Bi4 S2 Sb2 Te7, Bi-site Cd (CdBi) (site 2 of 4) in a sheet, with 12.5% cadmium by HSE06 -> computed HOMO-LUMO energy gap ΔEHL 0.000 eV
ordered Mg0.5Zn0.5O [I-42d], Zn-site Mn (MnZn), biaxial ε∥ = +0.75% on (001), doping level 1/8 by HSE06 -> computed HOMO-LUMO energy gap ΔEHL 2.429 eV, total magnetic moment per cell 5 μ_B, maximum site-projected spin moment 4.467 μ_B
InGa3Al2P6 (indium gallium aluminum phosphide) [C2], neutral P self-interstitial (P_i), calculated in a cell of 36 atoms by DD-PBE0 -> computed HOMO-LUMO energy gap ΔEHL 0.632 eV, total magnetic moment per cell 1 μ_B, maximum site-projected spin moment 0.178 μ_B
Ga3Al3P5Sb [P3m1] by optB88-vdW -> computed HOMO-LUMO energy gap ΔEHL 0.000 eV
SnGe5 (tin germanide) [P3m1] by HSE06 -> computed HOMO-LUMO energy gap ΔEHL 0.124 eV
YbBO3 [R-3c], Si substituting for B, 1 in 8 by DSH (remark: 4f levels left out; 4f moments left out) -> computed HOMO-LUMO energy gap ΔEHL 4.146 eV, total magnetic moment per cell 1 μ_B, maximum site-projected spin moment 0.275 μ_B
BaCu4Se3 (barium copper selenide) [Cmcm], Se-site Bi (BiSe) (6-fold site), site fraction 1/12 by PBEsol -> computed HOMO-LUMO energy gap ΔEHL 0.000 eV
ordered ZnS0.375Se0.5Te0.125 [Pm], S-site Sb (SbS) (site 1 of 3), site fraction 1/6 by HSE06 -> computed HOMO-LUMO energy gap ΔEHL 0.000 eV
ordered SnS0.75Se1.25 [P3m1], Se-site P (PSe) (site 2 of 5), site fraction 1/15 by HSE06+D3(BJ) -> computed HOMO-LUMO energy gap ΔEHL 0.558 eV, total magnetic moment per cell 1 μ_B, maximum site-projected spin moment 0.289 μ_B
Cr3AgO8 [P-1], neutral Cu interstitial, 36-atom cell by HSE12 -> computed HOMO-LUMO energy gap ΔEHL 1.858 eV, total magnetic moment per cell 10 μ_B, maximum site-projected spin moment 2.549 μ_B
LaIn2BiTe4 (lanthanum indium bismuth telluride) [P2/m] by PBEsol -> computed HOMO-LUMO energy gap ΔEHL 0.000 eV
Ge2 Mg1 O7 Zr1 [C2], neutral interstitial H atom (H_i), calculated in a cell of 33 atoms by rev-vdW-DF2 -> computed HOMO-LUMO energy gap ΔEHL 1.223 eV
TiSn4Se10 (titanium tin selenide) [P-3m1], Se-site Sb (SbSe) (site 3 of 5), with 10% antimony by HSE06+D3(BJ) -> computed HOMO-LUMO energy gap ΔEHL 0.000 eV
ZrPdGe (zirconium palladium germanide) [Pnma] by HSE06 -> computed HOMO-LUMO energy gap ΔEHL 0.000 eV
chalcopyrite CuInS2 [I-42d], Cl substituting for S, 1 in 16 by AM05 -> computed HOMO-LUMO energy gap ΔEHL 0.000 eV
H4CoO2Br2 [C2/m] by r2SCAN0 -> computed HOMO-LUMO energy gap ΔEHL 5.490 eV, maximum site-projected spin moment 2.662 μ_B
ordered In0.4Ga0.6P0.8Sb0.2 [P1], neutral In vacancy defect (VIn) (site 1 of 2), calculated in a cell of 30 atoms by HISS -> computed HOMO-LUMO energy gap ΔEHL 0.000 eV, maximum site-projected spin moment 0.534 μ_B
Cu2ZnSnS4 [Pmn21], Bi substituting for S (site 3 of 3), 1 in 16 by SOGGA -> computed HOMO-LUMO energy gap ΔEHL 0.000 eV
Ge2 Si1 [Pmm2], Si-site Al (AlSi) (site 1 of 4), site fraction 1/16 by GFN1-xTB (tight binding) -> computed HOMO-LUMO energy gap ΔEHL 0.000 eV
ordered In0.75Al0.25N [P3m1], Al-site Sn (SnAl) (site 2 of 2), with 25% tin by HISS -> computed HOMO-LUMO energy gap ΔEHL 0.000 eV
ordered Si0.5Ge0.375Sn0.125 [C2] by PBEsol -> computed HOMO-LUMO energy gap ΔEHL 0.000 eV
In5AlAs6 [Pm], neutral As interstitial, 24-atom cell by HSE06 -> computed HOMO-LUMO energy gap ΔEHL 0.000 eV
delafossite copper gallium oxide [R-3m], Cu-site Pd (PdCu), with 14.3% palladium by HSE06 -> computed HOMO-LUMO energy gap ΔEHL 0.927 eV, total magnetic moment per cell 1 μ_B, maximum site-projected spin moment 0.459 μ_B
As4 B1 Ga1 In2 [Pmm2], neutral As antisite on the In site (AsIn), calculated in a cell of 32 atoms by TPSSh -> computed HOMO-LUMO energy gap ΔEHL 0.000 eV
Ga5AlAsSb5 [P3m1], Cd substituting for Ga (site 2 of 5), 1 in 15 by HSE06 -> computed HOMO-LUMO energy gap ΔEHL 0.000 eV
Ba-Zn-Pb compound BaZnPb [P63/mmc], Zn-site Cd (CdZn), site fraction 1/8 by HSE06 -> computed HOMO-LUMO energy gap ΔEHL 0.000 eV
gamma-germanium(IV) nitride [Fd-3m], Ge-site Rh (RhGe) (4-fold site), site fraction 1/12 by HSE06 (remark: doubtful: the run may have ended in a false, metastable or unconverged electronic or spin state) -> computed HOMO-LUMO energy gap ΔEHL 0.000 eV
Li2MgRuO4 (lithium magnesium ruthenium oxide) [P2/m], neutral Li self-interstitial (Li_i), calculated in a cell of 32 atoms by HSE12s -> computed HOMO-LUMO energy gap ΔEHL 1.847 eV, total magnetic moment per cell 7 μ_B, maximum site-projected spin moment 1.366 μ_B
Hf3 S5 Se5 Sn2 [P3m1], Sn-site Ga (GaSn) (site 2 of 2), site fraction 1/6 by HSE06 -> computed HOMO-LUMO energy gap ΔEHL 0.000 eV
Ti6Ga2O (titanium gallium oxide) [Fm-3m], neutral Ga vacancy defect (VGa), calculated in a cell of 36 atoms by r2SCAN+D3(BJ) (remark: doubtful: the moment doesn't fit the electron count, so bands are partly filled on this k-mesh) -> computed HOMO-LUMO energy gap ΔEHL 0.000 eV
Ge5 Si4 Sn3 [Cm], Ge-site Al (AlGe) (site 5 of 5), site fraction 1/15 by r²SCAN -> computed HOMO-LUMO energy gap ΔEHL 0.000 eV
tetragonal zircon BiVO4 [I41/amd], Si substituting for Bi, 1 in 6 by HSE06 -> computed HOMO-LUMO energy gap ΔEHL 2.551 eV, total magnetic moment per cell 1 μ_B, maximum site-projected spin moment 0.950 μ_B